HfZrN2 (R-3m), no spin | DFT (r2SCAN) | formation energy -1.92 eV per atom
BaMg2Bi2 (P-3m1) | r2SCAN+rVV10 | modulus of rigidity 25 GPa | modulus of elasticity 61 GPa
TlCoO₂(OH)₂ (Pc) | r2SCAN+rVV10 | calculated bandgap 1.08 eV
SrSO₄ (Cmcm), (001) face | DFT (r2SCAN) | surface formation energy 0.37 J m-2
La₁₂Pd₂₄Zn₈Ga (Pm3̄m) | DFT (r2SCAN) | formation energy -0.79 eV per atom
W12Po2Se11S11 (P31m) | r2SCAN+D4 | bulk modulus K 50 GPa
CuMnS2 (I-42d) | DFT (r2SCAN) | volumetric mass density 4.00 g/cm³ | E_hull (compound itself excluded from the hull) 14 meV/atom | crystal binding energy relative to isolated atoms 3.95 eV per atom | DOS at the Fermi level 0.45 per eV per atom
Al₂SiO₅ (C2/c) | DFT (r2SCAN) | modulus of rigidity 170 GPa | modulus of elasticity 418 GPa; vs observed: Al2SiO5 (sillimanite, Pnma): shear modulus 91.5 GPa (single crystal, 298 K, isotropic aggregate value), Young's modulus 236 GPa (single crystal, isotropic average)
Ta₂VN₅ (Cmcm), neutral N vacancy (Vac_N) | DFT (r2SCAN) | ΔM_tot per vacancy 3 Bohr magnetons
Pd₅Cd (C2/m) | DFT (r2SCAN) (remark: the magnetic order is undecided) | maximum local moment m_max 0.19 Bohr magnetons | magnetization 0.08 T | Fermi-level spin polarization magnitude 39 % | FM stabilisation energy against the most favourable competing order 2 meV per magnetic atom
KHf2N3 (P63/mmc), interstitial He | DFT (r2SCAN) | He binding energy (one added atom) -1.11 eV | ΔV on adding one He atom 3.0 Å³ | change in total magnetization of the cell upon insertion of one He atom 0.00 Bohr magnetons
chalcopyrite BeSiSb2 (I-42d) | HSE06+D3 | calculated lowest direct bandgap 1.24 eV | calculated Eg (with SOC) 0.63 eV | volumetric mass density 5.01 g/cm³ | E_hull (compound itself excluded from the hull) 62 meV/atom
MnGaO₃ (P1̄) | hybrid DFT (HSE06) | calculated lowest direct bandgap 3.60 eV
CsB₄H (I4/mmm) | hybrid DFT (HSE06) | calculated lowest direct bandgap 1.12 eV
BiInF₈ (I4/m) | HSE06+D3 | formation energy -1.99 eV per atom
Mn2Si (Cmcm) | DFT (r2SCAN) | maximum local moment m_max 3.51 Bohr magnetons | magnetization 1.47 T | Fermi-level spin polarization magnitude 28 %